r2SCAN with spin–orbit coupling predicts that Rh₅Pt₆In in Cmmm has a magnetocrystalline anisotropy energy per unit volume of 0.30 MJ/m³ and a magneto-crystalline anisotropy energy E_MCA of 0.067 meV per magnetic atom. r2SCAN with spin–orbit coupling predicts that Zr2Co2Pt in P4/mbm has a magnetocrystalline anisotropy energy per unit volume of -1.01 MJ/m³ and a magneto-crystalline anisotropy energy E_MCA of -0.25 meV per magnetic atom. r2SCAN with spin–orbit coupling gives MgCoNi₁₄ in Amm2 a magnetocrystalline anisotropy energy per unit volume of 0.10 MJ/m³, a magneto-crystalline anisotropy energy E_MCA of 0.0074 meV per magnetic atom, a μ₀H_a of 0.34 T, a magnetic hardness parameter κ of 0.47 and a theoretical (BH)_max of 115 kJ/m³. r2SCAN with spin–orbit coupling gives HfMnRuRh in F4̄3m a magnetocrystalline anisotropy energy per unit volume of -0.45 MJ/m³ and a magneto-crystalline anisotropy energy E_MCA of -0.18 meV per magnetic atom. r2SCAN with spin–orbit coupling predicts that Co₆Ge₂B in Amm2 has a magnetocrystalline anisotropy energy per unit volume of 0.41 MJ/m³ and a magneto-crystalline anisotropy energy E_MCA of 0.041 meV per magnetic atom. r2SCAN with spin–orbit coupling gives K₂NaCrH₆ in Fm3̄m a magnetocrystalline anisotropy energy per unit volume of -0.012 MJ/m³ and a magneto-crystalline anisotropy energy E_MCA of -0.010 meV per magnetic atom. r2SCAN with spin–orbit coupling gives Co₂AuZn₃ in Cmmm a magnetocrystalline anisotropy energy per unit volume of 0.18 MJ/m³, a magneto-crystalline anisotropy energy E_MCA of 0.045 meV per magnetic atom and a μ₀H_a of 1.0 T. r2SCAN with spin–orbit coupling predicts that MnCu₈ in I4/mmm has a magnetocrystalline anisotropy energy per unit volume of 0.12 MJ/m³ and a magneto-crystalline anisotropy energy E_MCA of 0.077 meV per magnetic atom. r2SCAN with spin–orbit coupling predicts that CrFe3 in Cmmm has a magnetocrystalline anisotropy energy per unit volume of 0.045 MJ/m³, a magneto-crystalline anisotropy energy E_MCA of 0.0032 meV per magnetic atom, a μ₀H_a of 0.065 T, a magnetic hardness parameter κ of 0.14 and a theoretical (BH)_max of 87 kJ/m³. r2SCAN with spin–orbit coupling gives C₁₂H₈MnN₄S₂ in C2/c a magnetocrystalline anisotropy energy per unit volume of 0.0070 MJ/m³. r2SCAN with spin–orbit coupling predicts that Ni12Al3Si in P4/mmm has a magnetocrystalline anisotropy energy per unit volume of 0.0074 MJ/m³ and a magneto-crystalline anisotropy energy E_MCA of 0.0007 meV per magnetic atom. r2SCAN with spin–orbit coupling predicts that Fe₃Ni₁₃ in Amm2 has a magnetocrystalline anisotropy energy per unit volume of 0.18 MJ/m³, a magneto-crystalline anisotropy energy E_MCA of 0.012 meV per magnetic atom, a μ₀H_a of 0.38 T, a magnetic hardness parameter κ of 0.39 and a theoretical (BH)_max of 254 kJ/m³. r2SCAN with spin–orbit coupling gives Fe2MnSb in Fm-3m a magnetocrystalline anisotropy energy per unit volume of 1.10 MJ/m³ and a magneto-crystalline anisotropy energy E_MCA of 0.13 meV per magnetic atom. r2SCAN with spin–orbit coupling gives HfMn₄Ga in F4̄3m a magnetocrystalline anisotropy energy per unit volume of 0.32 MJ/m³ and a magneto-crystalline anisotropy energy E_MCA of 0.043 meV per magnetic atom. r2SCAN with spin–orbit coupling predicts that Ni₂Cu₃ in R3̄m has a magnetocrystalline anisotropy energy per unit volume of -0.99 MJ/m³ and a magneto-crystalline anisotropy energy E_MCA of -0.17 meV per magnetic atom. r2SCAN with spin–orbit coupling predicts that Mn3CoNi12 in P4/mmm has a magnetocrystalline anisotropy energy per unit volume of 0.26 MJ/m³, a magneto-crystalline anisotropy energy E_MCA of 0.018 meV per magnetic atom, a μ₀H_a of 0.46 T, a magnetic hardness parameter κ of 0.40 and a theoretical (BH)_max of 344 kJ/m³. r2SCAN with spin–orbit coupling predicts that SnVF₄ in C2/c has a magnetocrystalline anisotropy energy per unit volume of 0.13 MJ/m³ and a magneto-crystalline anisotropy energy E_MCA of 0.071 meV per magnetic atom. r2SCAN with spin–orbit coupling gives BaFe2C2 in I4/mmm a magnetocrystalline anisotropy energy per unit volume of 1.51 MJ/m³ and a magneto-crystalline anisotropy energy E_MCA of 0.33 meV per magnetic atom. r2SCAN with spin–orbit coupling gives NiPt in Cmmm a magnetocrystalline anisotropy energy per unit volume of 3.13 MJ/m³, a magneto-crystalline anisotropy energy E_MCA of 0.52 meV per magnetic atom, a μ₀H_a of 15 T, a magnetic hardness parameter κ of 3.82 and a theoretical (BH)_max of 54 kJ/m³. r2SCAN with spin–orbit coupling predicts that Co3RhAl4 in P4/mmm has a magnetocrystalline anisotropy energy per unit volume of -0.067 MJ/m³ and a magneto-crystalline anisotropy energy E_MCA of -0.013 meV per magnetic atom. r2SCAN with spin–orbit coupling gives MnPd₆Cu₂ in C2/m a magnetocrystalline anisotropy energy per unit volume of 0.52 MJ/m³, a magneto-crystalline anisotropy energy E_MCA of 0.42 meV per magnetic atom, a μ₀H_a of 2.7 T, a magnetic hardness parameter κ of 1.69 and a theoretical (BH)_max of 45 kJ/m³. r2SCAN with spin–orbit coupling predicts that Mg₄Co₇As₆ in Im3̄m has a magnetocrystalline anisotropy energy per unit volume of -0.044 MJ/m³ and a magneto-crystalline anisotropy energy E_MCA of -0.011 meV per magnetic atom. r2SCAN with spin–orbit coupling predicts that RbK₂VBr₆ in R3 has a magnetocrystalline anisotropy energy per unit volume of -0.16 MJ/m³ and a magneto-crystalline anisotropy energy E_MCA of -0.35 meV per magnetic atom. r2SCAN with spin–orbit coupling gives Co₃Ni₂ in R3̄m a magnetocrystalline anisotropy energy per unit volume of 0.44 MJ/m³, a magneto-crystalline anisotropy energy E_MCA of 0.029 meV per magnetic atom, a μ₀H_a of 0.72 T, a magnetic hardness parameter κ of 0.49 and a theoretical (BH)_max of 461 kJ/m³.